CoPtNi (I4mm, #107) by PET-OMat-S (machine-learned potential) -> lowest q = 0 optical phonon frequency ν_opt (minus sign if imaginary) 130.7 cm⁻¹
Cu2WP2Cl2 (Fmm2, #42) by PBE+D3(BJ) -> lowest q = 0 optical phonon frequency ν_opt (minus sign if imaginary) 53.23 cm⁻¹